Simulation summary

cubic Zr₄Ni₂N (Fd3̄m), zirconium-site titanium (6-fold site), 1 in 16 by r²SCAN => mean density of states in a window of roughly ±0.4 eV centred on E_F 0.886 states/eV per atom